A15 Nb3Ge in Pm-3n, no. 223, Ge-site Li, 1 of 8 replaced | SCAN+rVV10 | N(E) within ~0.4 eV of EF: 1.044 states/eV per atom
cubic V2W in Fd-3m, no. 227 | r2SCAN+rVV10 | N(E) within ~0.4 eV of EF: 0.604 states/eV per atom
rhombohedral Ba6Mg7 in R-3m, no. 166, Mg-site In (3-fold site), 1 of 14 replaced | r²SCAN | N(E) within ~0.4 eV of EF: 0.978 states/eV per atom
tetragonal SrPt2ZnIn in I-4m2, no. 119 | WC | N(E) within ~0.4 eV of EF: 0.428 states/eV per atom
monoclinic TiCoSi in P21/m, no. 11 | r²SCAN | N(E) within ~0.4 eV of EF: 0.686 states/eV per atom
triclinic Nb10Ga3Sn3 in P1, no. 1, neutral Ga vacancy (next to 2 Ga and 8 Nb), cell size N_atoms = 32 | BEEF-vdW | N(E) within ~0.4 eV of EF: 0.702 states/eV per atom
tetragonal ScTiAl6 in P4/mmm, no. 123, Al-site Cd (next to 8 Al, 2 Sc and 2 Ti), 1 of 24 replaced | r2SCAN+SOC | N(E) within ~0.4 eV of EF: 0.368 states/eV per atom
monoclinic Pt2PdNi3 in C2, no. 5 | r²SCAN | N(E) within ~0.4 eV of EF: 0.929 states/eV per atom | spin polarization near the Fermi level: -57.11 % | max. atomic spin moment ms: 1.010 μB
rhombohedral Ca3LaAl8 in R3m, no. 160, neutral Al vacancy (site 2 of 4), cell size N_atoms = 48 | HSE12s | N(E) within ~0.4 eV of EF: 0.438 states/eV per atom
monoclinic La5Ni5Cu2 in C2/m, no. 12, La-site Y (11-fold site), 1 of 15 replaced | GGA-PBEsol | N(E) within ~0.4 eV of EF: 0.689 states/eV per atom
tetragonal LaPd5Al2 in I4/mmm, no. 139, neutral Al vacancy, cell size N_atoms = 32 | HSE | N(E) within ~0.4 eV of EF: 0.262 states/eV per atom
tetragonal Sc4Ge2O in I4/mmm, no. 139, Ge-site Bi, 1 of 10 replaced | mBEEF | N(E) within ~0.4 eV of EF: 0.730 states/eV per atom